Simulation summary

Formula	Space group	System	Method	Remark	Isotropic ¹²¹Sb hyperfine coupling a [MHz]	Axial ¹²¹Sb hyperfine coupling b (A∥ = a + 2b) [MHz]
orthorhombic disilicon dinitride oxide	Cmc2₁, orthorhombic	Sb substituting for Si (Sb(Si)), charge 0, spin 1/2, about C1 symmetry, nucleus: Sb with 1 O at 1.98 Å and 3 N at 1.99 to 2.02 Å, part of the defect and with the most spin	HSE06	the isotropic part lacks core polarization	8947	153
beta-silicon nitride	-	Sb substituting for N (Sb(N)), charge -1, spin 1/2, on the N site with 3 Si at a mean 1.74 Å, about Cs symmetry, nucleus: Sb with 3 Si at 2.36 to 2.39 Å, part of the defect, 2.36 Å from the atom with the most spin	r2SCAN on HSE06 geometries	this charge is never the stable one; the isotropic part lacks core polarization; in a test radical the isotropic part was over 25% off the all-electron value	-32.7	-4.46
alpha-alumina	R3̄c, rhombohedral	Sb substituting for Al (Sb(Al)), charge -3, spin 1/2, about C1 symmetry, nucleus: Sb with 3 O at 2.12 to 2.34 Å, part of the defect and with the most spin	r2SCAN on HSE06 geometries	this charge is never the stable one; the isotropic part lacks core polarization; in a test radical the isotropic part was over 25% off the all-electron value	-527	452